Calculated properties

Formula, Symmetry, Method, Average volume per atom [Å³/atom]
Ag2InGeS4, I-4, r2SCAN, 24.0
Ba₃RhO₅, "P4/mbm, tetragonal", r2SCAN, 17.9
Rb2Pu3TiO12, R-3m, r2SCAN, 17.0
K₂Zn₃SiAs₄, "C222, orthorhombic", r2SCAN, 23.3
TiCuAu, I4mm, r2SCAN, 15.1
Y₂Rh₂Sn₃, "C2/m, monoclinic", r2SCAN, 21.6
Sc₂Ru₃In, "Cmmm, orthorhombic", r2SCAN, 16.3
NiRuIr, "Ama2, orthorhombic", r2SCAN, 12.8
Ti₃MoIr₂, "Cmmm, orthorhombic", r2SCAN, 15.0
HgGe2Br4, Cm, r2SCAN+rVV10, 31.8
Sr₂CuF₈, "P-1, triclinic", r2SCAN, 13.7
Zr₄Ni₂S, "C2/m, monoclinic", r2SCAN, 18.3